Calculated properties

Q: What does r²SCAN give for a regular Si-Si bond with added 2 H near the interface of SiO2 on Si(001) (z = 0.2 Å into amorphous SiO2, with z = 0 at interface 2) (remark: one site in one model; not checked against measurements)?
A: The E_bind(2 H) referenced to free atoms, positive for binding, q = 0 for both initial and final states is 4.27 eV, the binding energy (positive if bound) relative to 2 free H atoms (Fermi level at the VBM of Si) is 4.27 eV, the binding energy (positive if bound) relative to 2 free H atoms (Fermi level at mid-gap of Si) is 4.27 eV and the binding energy (positive if bound) relative to 2 free H atoms (Fermi level at the CBM of Si) is 4.27 eV.